DFT results

V4ZnGeC2 (space group P-6m2); GGA-PBEsol; near-Fermi-level density of states (DOS, window half-width ≈ 0.2 eV): 0.570 states/eV per atom; shear modulus (VRH average): 116.9 GPa; E_Hill: 289.8 GPa; elastic stiffness c11: 340.7 GPa; elastic stiffness c12: 99.87 GPa; elastic stiffness c13: 122.5 GPa
La3AlC (space group Pm-3m); HISS; near-Fermi-level density of states (DOS, window half-width ≈ 0.2 eV): 0.374 states/eV per atom
MgLaPdSi2 (space group I-4m2); HSE12+SOC; near-Fermi-level density of states (DOS, window half-width ≈ 0.2 eV): 0.192 states/eV per atom
CaLaAgCu (space group F-43m); GGA-PBEsol; near-Fermi-level density of states (DOS, window half-width ≈ 0.2 eV): 0.731 states/eV per atom; average vF: 4.270 10⁵ m/s; shear modulus (VRH average): 22.77 GPa; E_Hill: 59.82 GPa; elastic stiffness c11: 78.74 GPa; elastic stiffness c12: 40.84 GPa
Au5Si (space group P-62m); GGA-PBEsol; near-Fermi-level density of states (DOS, window half-width ≈ 0.2 eV): 0.349 states/eV per atom; direction-averaged Drude plasma frequency: 6.380 eV; Drude plasma frequency for light polarized in the basal plane: 6.159 eV; c-axis Drude plasma frequency: 6.801 eV; orientation-averaged ρλ product: 11.10 10⁻¹⁶ Ω m²; basal-plane resistivity scaling figure of merit (ρ0λ): 11.41 10⁻¹⁶ Ω m²
Cu6In2N (space group Fm-3m); SOGGA (remark: doubtful); near-Fermi-level density of states (DOS, window half-width ≈ 0.2 eV): 0.484 states/eV per atom
La3YO (space group Pm-3m), pressure: 1.5 GPa; HSE; near-Fermi-level density of states (DOS, window half-width ≈ 0.2 eV): 0.709 states/eV per atom
CoCuAg8 (space group Cmmm), on the lattice of CoCuPt8; HSE (remark: doubtful); near-Fermi-level density of states (DOS, window half-width ≈ 0.2 eV): 0.209 states/eV per atom